Calculated properties

At the HSE06 level, a lithium-for-gallium substitution complexed with an indium-for-gallium substitution in monoclinic gallium sesquioxide shows a net spin moment (charge -1) of 1 μB and a net spin moment (charge -2) of 0 μB.
At the r2SCAN with HSE06 band edges level, an yttrium-for-thorium substitution in Mo4O16Rb4Th (space group C2/c) (at the allowed chemical potentials that minimize its formation energy) shows a formation energy with Fermi level in mid gap of 0.52 eV.
According to HSE06, the (010) surface of SrZrO3 (space group Cmcm) (ending in Sr2O2 over O, from the bulk band edges) has an ionization potential of 5.06 eV.
At the r2SCAN level, a (1 0 1)-oriented surface of NbO4Ru (space group I4_1md) (O termination above RuO2 and, on the other side, Ru termination above O) shows a mean surface energy of 1.68 J/m² and a mean tensile surface stress averaged over directions of 0.1 N/m.
According to r2SCAN, the (01-1) surface of Mg2B2O5 (space group P-1) (ending in O over Mg) has a surface energy of 0.87 J/m².
At the HSE06 level, the (110) surface of Ti3Pt4Bi2Sb2 (space group I-42m) (ending in Pt over Ti2Bi2, from the bulk band edges) shows an electron affinity of 3.47 eV.
At the r2SCAN+rVV10 level, a (7 1 -2)-oriented surface of Ba6S3Se2Te (space group C2/m) (Ba4TeSeS2 (out of Ba6S3Se2Te) termination above Ba6S3Se2Te, from the bulk band edges) shows an electron affinity of 2.40 eV.
According to r2SCAN with HSE06 band edges, a nitrogen-for-sulfur substitution in S3Sr2Zn (space group Pnma) (4c position, (x, y, z) = (0.01, 0.25, 0.4)) has a zero phonon line (electron capture at charge 0) of 2.06 eV, a relaxation energy (electron capture at charge 0) of 0.76 eV, a mean phonon energy (electron capture at charge 0) of 25 meV, a lower bound on the Huang Rhys factor (electron capture at charge 0) of 30.0, a classical barrier to nonradiative capture (electron capture at charge 0) of 0.56 eV and an emission peak if radiative (electron capture at charge 0) of 1.30 eV.
According to r2SCAN+rVV10, a self-localized hole in Bi2CaMg2 (space group P-3m1) (remark: no self-trapped carrier was found) has a trapping energy of 0.00 eV.
At the r2SCAN level, the (100) surface of BaVO3Cl (space group Pnma) (ending in Ba over O, from the bulk band edges) shows an ionization potential of 5.50 eV.
At the r2SCAN with HSE06 band edges level, In on Cd's site in Cd2GeSiP4 (space group I-4) (site 2a at 0 0 0, in the growth that favours it most) shows a formation energy with Fermi level in mid gap of 0.28 eV.
At the r2SCAN+rVV10 with HSE06 band edges level, an indium vacancy in diindium pentatelluride(I) (space group Cc) (Wyckoff 4a (0.01, 0.38, 0.17), at the chemical potential limit that most favors the defect) shows a formation energy with Fermi level in mid gap of 1.15 eV.